transition-state theory on ωB97M-V//r2SCAN+rVV10 predicts that the reaction O-H* + MoOCl4 → O-MoCl4(OH)* on amorphous SiO$_2$ with 4.1 OH per 100 Å² of surface (1.45 nm² cell, gas at 10 Pa) (remark: r2SCAN+rVV10 missed its lab check on sticking probabilities; one patch of a glass that a learned potential made; the slab has a lower form; with estimated vibrations) has a log10 of the first-order rate constant for reaction of the adsorbed species, in s⁻¹, at 250 °C of 2.1. PBEsol on r2SCAN geometries predicts that Ru interstitial in a-HfSiO$_4$ (Fermi level at mid-gap) (remark: not checked against measurements; a learned potential made the glass; this method may prefer other sites) has a most stable charge state of 1 e. scalar-relativistic r2SCAN gives a neutral Ca atom interacting with a neutral Tc atom in vacuum (lowest electronic state found, positive if the Tc end is positive) a dipole moment function μ(R) at R = 0.6 Å of -1.67 D, a dipole moment function μ(R) at R = 0.7 Å of -1.31 D, a dipole moment function μ(R) at R = 0.8 Å of -0.82 D, a dipole moment function μ(R) at R = 0.9 Å of 0.82 D, a dipole moment function μ(R) at R = 1 Å of 1.50 D and a dipole moment function μ(R) at R = 1.1 Å of 1.09 D. r2SCAN ΔSCF on r2SCAN+rVV10 geometries predicts that a Cl atom (in BCl2; bonded to B) of reacted BCl3 (split into BCl2 (on Co and Si) and Cl (on Co and Si)) on bare CoSi$_2$(111) slab whose topmost trilayer is Si–Co–Si (coverage 0.91 per nm²) (remark: its lab check passed, but had no case like this; other products may be lower) has an E$_B$(Cl 2p3/2) (E$_F$ = 0, calibrated to one experimental line) of 198.99 eV. HSE06 on r2SCAN geometries predicts that an O atom (bonded to 2 In and 2 Ga; 3.63 Å from the defect) at interstitial H (charge +1; as a hydroxyl; nearest metals Ga at 2.4 Å, Ga at 2.5 Å, In at 2.5 Å, In at 2.6 Å and Ga at 3.1 Å) in indium gallium oxide (amorphous, 1 In per 1 Ga) (remark: such values missed their lab check; a learned potential made the glass) has a ¹⁷O quadrupolar coupling constant C_Q of 1.47 MHz. r2SCAN gives N on Ga's site in wurtzite GaN (space group P63mc) (net spin 0 μB at charge 0 and 1 μB at charge -1, in a metastable form at charge 0) (remark: this method missed its lab check) an acceptor ionization energy (0/1−) of 1.76 eV and a (0/1−) acceptor level below the conduction band of 0.60 eV. ωB97M-V//ωB97X-D3(BJ) gives the gas-phase dissociation GeMe3(CH2tBu)⁺ → GeMe3 + CH2tBu⁺ (rearranged) (remark: not checked against measurements) a dissociation energy (T = 0 K) of 1.25 eV. r2SCAN with HSE06 band edges predicts that Mo on Pb's site in Pb2ZrTiO6 (space group R3m) (on the 3a site with 9 O neighbours at a mean 2.77 Å, in the growth that favours it most, with chemical potentials relative to the elements of -1.9 eV for Mo and 0 eV for Pb) (remark: a lower state may be missing; not checked against measurements) has a defect formation energy at the valence band maximum (q = +4) of -5.31 eV, a defect formation energy at the valence band maximum (q = +3) of -3.46 eV, a defect formation energy at the valence band maximum (q = +2) of -1.36 eV, a defect formation energy at the valence band maximum (q = +1) of 1.07 eV, a defect formation energy at the valence band maximum (q = 0) of 4.28 eV and a defect formation energy at the valence band maximum (q = -1) of 7.06 eV. RPBE on r2SCAN geometries predicts that Si impurity in Ta$_2$N (space group P-31m, #162) (rich limits set by the pure elements or spontaneous vacancies, ignoring other compounds) (remark: not checked against measurements) has a Ta-rich equilibrium activation enthalpy of interstitial diffusion, with its most stable site as the zero of energy of 4.18 eV and a N-rich equilibrium activation enthalpy of interstitial diffusion, with its most stable site as the zero of energy of 4.59 eV. scalar-relativistic r2SCAN predicts that a neutral Hf atom interacting with a neutral Ta atom in vacuum (lowest electronic state found, spin-unrestricted) has a spin-squared expectation value ⟨S²⟩ at 1.5 Å of 0.76, a spin-squared expectation value ⟨S²⟩ at 1.6 Å of 0.76, a spin-squared expectation value ⟨S²⟩ at 1.8 Å of 1.76, a spin-squared expectation value ⟨S²⟩ at 2 Å of 3.82 and a spin-squared expectation value ⟨S²⟩ at 2.2 Å of 3.79. r2SCAN+rVV10 predicts that tetragonal-phase (P4mm) PbTiO$_3$(001) with SrO-terminated SrRuO$_3$(001) top and bottom contacts shorted together (9 cation planes thick, ending in TiO2, cubic perovskite SrRuO3 strained to fit the film, abrupt single-domain model, polarity named as it started, at the interface that the polarization points toward) (remark: not checked against measurements; the film lost most of its polarization as it relaxed) has an areal density of Ti(film)–Sr(electrode) contacts of 26.6 per nm², a closest Ti(film)···Sr(electrode) contact of 3.36 Å, an average Ti–Sr contact length (Ti in the film, Sr in the electrode) of 3.36 Å, an areal density of Pb(film)–Sr(electrode) contacts of 6.6 per nm², a closest Pb(film)···Sr(electrode) contact of 3.93 Å and an average Pb–Sr contact length (Pb in the film, Sr in the electrode) of 3.93 Å. r2SCAN (VASP) gives Ga on Ge's site at the extrinsic stacking fault on (111) in Ge (space group Fd-3m) (charge -1) a gallium Bader net charge at the nearest site to the fault plane of 0.3 e, a closest gallium–germanium contact at the position nearest the plane of the fault of 2.426 Å, a Ga off-site displacement (site nearest the fault plane) of 0.00 Å, a Bader charge of Ga far from the fault of 0.3 e, a minimum Ga–Ge distance far from the fault plane of 2.429 Å and an off-center displacement of Ga far from the fault of 0.00 Å. RPBE//rev-vdW-DF2 predicts that the reaction cyclo[CH(O)CH2CH2CHCHCH2CH2CH]* → cyclo[CCH(O)CH2CH2CHCHCH2CH2]* + H* on Ir(111) (remark: not checked against measurements) has a Δ$_r$E for separately adsorbed species of -0.44 eV. rev-vdW-DF2 on r2SCAN+rVV10 geometries predicts that the reaction Si-C + NH3 → Si-NH2 + H-C of one molecule with one Si-C bond in amorphous SiOCN with 11% H (modelled as Si40O40N18C10H14) (at one 1.89 Å bond picked for a low transition state, with the attacked Si bonded to 2 O, 1 N and 1 C, and the leaving C to 2 H and 2 Si at angles of 101°, 111° and 118° to the bond) (remark: the same calculation in r2SCAN+rVV10 missed its lab check on reaction energies; the glass is a bond-switching model) has a ΔE$_{rxn}$ (vs. free molecule + empty glass, negative = favourable) of -0.81 eV. PBEsol predicts that NiYGe$_3$ (space group Cmmm, #65) (r2SCAN structure, axes a < c < b) has a specific Sharvin conductance, (111) plane of 0.410 ×10¹⁵ S/m². r2SCAN gives P at the Σ = 9 (221)[1-10] symmetric tilt grain boundary in fcc Rh (interstitial, 1.15 solute atoms per nm²) a nearest-neighbor P-Rh distance (shortest) of 2.20 Å, a net atomic charge of the P solute from Bader analysis of 0.18 e and a change in grain boundary normal expansion with respect to the clean boundary of 0.12 Å.